## Cs2KIrF6 (Fm-3m, cubic)
HISS results
calculated smallest direct gap: 5.935 eV

## CdZn4SSe4 (I-4m2, tetragonal), (100) facet, 4.0-Å-thick slab
HSE12 results
calculated smallest direct gap: 3.354 eV

## CdZn3Se2Te2 (Cm, monoclinic), (010) facet, 8.4-Å-thick slab
HISS results
calculated smallest direct gap: 2.982 eV

## CsY2TlSe4 (P-6m2, hexagonal), (11-20) facet, 8.3-Å-thick slab
GGA-PBEsol results
calculated smallest direct gap: 2.013 eV

## ScSbO4 (P21/c, monoclinic), (001) facet, 7.9-Å-thick slab
HSE results
calculated smallest direct gap: 3.831 eV

## Sn4TeS7 (P3m1, trigonal)
HSE06+D3 results
calculated smallest direct gap: 1.596 eV

## BeCdSSe (P3m1, trigonal), (11-20) facet, 17.1-Å-thick slab
r²SCAN results
calculated smallest direct gap: 1.837 eV

## Cu2HfS3 (P21/m, monoclinic)
HSE results
calculated smallest direct gap: 1.559 eV

## Na3BrI2 (I4/mmm, tetragonal), (110) facet, 6.3-Å-thick slab
BLYP results
calculated smallest direct gap: 3.945 eV

## In2Ga2STe5 (Cm, monoclinic), (010) facet, 6.2-Å-thick slab
HISS results
remark: doubtful: the cells may differ in a second way, such as a distortion that only some of them made, so their differences needn't come from the stated change
calculated smallest direct gap: 2.165 eV

## CsTeSe3 (P21/c, monoclinic)
HSE results
calculated smallest direct gap: 1.815 eV

## KLi2LuSb2 (P-3m1, trigonal), (11-20) facet, 11.5-Å-thick slab
HSE results
calculated smallest direct gap: 1.623 eV

## K2HgSnSe4 (I-42m)
HSE results
calculated smallest direct gap: 2.447 eV

## InAl3P3As (Cm, monoclinic), (010) facet, 7.9-Å-thick slab
N12-SX results
calculated smallest direct gap: 2.286 eV

## Cs2Li3Br5 (C2/m, monoclinic), (010) facet, 4.3-Å-thick slab
HISS+SOC results
calculated smallest direct gap: 6.023 eV

## SrBe2P2 (I4/mmm), (101) surface, 10.5 Å film
GGA-PBEsol results
calculated smallest direct gap: 0.825 eV